Formula & Space group & Case & Method & Remark & Result \\
\hline
Mg$_2$Cu$_3$In & Cmmm, no. 65 & - & BEEF-vdW & - & density of states within about 0.2 eV of the Fermi energy 0.242 states/eV per atom \\
B20 PtAl & P213 & -1.6% biaxial strain in the (111) plane & WC & - & density of states within about 0.2 eV of the Fermi energy 0.203 states/eV per atom \\
MgYIr$_2$Ga$_2$ & P$\bar{3}$m1, no. 164 & (0001) in-plane biaxial strain of -2% & DFT (r2SCAN) & - & density of states within about 0.2 eV of the Fermi energy 0.276 states/eV per atom; strain-induced change in total energy 14.84 meV atom⁻¹; avg. in-plane stress (+ = tension) -6.881 GPa \\
indium nitride & P$\bar{6}$m2, no. 187 & - & DFT (LDA) & - & density of states within about 0.2 eV of the Fermi energy 0.216 states/eV per atom; mean carrier speed at the Fermi energy 3.934 10⁵ m/s \\
NbAl$_5$ & Amm2, no. 38 & - & HSE03 & - & density of states within about 0.2 eV of the Fermi energy 0.336 states/eV per atom \\
ordered Mo$_{0.625}$W$_{0.375}$ & P4/mmm, no. 123 & same cell size and shape as Ta$_5$W$_3$ & DFT (PBEsol) & - & density of states within about 0.2 eV of the Fermi energy 0.538 states/eV per atom \\
ordered TaW$_{0.5}$Mo$_{0.5}$ & Fm$\bar{3}$m, no. 225 & - & DFT (r2SCAN) & doubtful & density of states within about 0.2 eV of the Fermi energy 0.729 states/eV per atom; mean carrier speed at the Fermi energy 6.630 10⁵ m/s \\
indium arsenide & P4/nmm, no. 129 & - & r2SCAN+rVV10 & doubtful & density of states within about 0.2 eV of the Fermi energy 0.252 states/eV per atom \\
CdZr3N & Pmmm & - & GAM & - & density of states within about 0.2 eV of the Fermi energy 0.622 states/eV per atom \\
copper & - & (110) in-plane biaxial strain of +1% & MN12-L & - & density of states within about 0.2 eV of the Fermi energy 0.286 states/eV per atom; mean carrier speed at the Fermi energy 11.44 10⁵ m/s \\
BaAu$_2$Ga$_2$ & I4/mmm, no. 139 & +1.5% strain applied along the [001] axis & rSCAN & - & density of states within about 0.2 eV of the Fermi energy 0.530 states/eV per atom \\
In$_2$GaNSb$_2$ & P3m1, no. 156 & (11$\bar{2}$0) in-plane biaxial strain of +1.5% & OFR2 & - & density of states within about 0.2 eV of the Fermi energy 0.210 states/eV per atom \\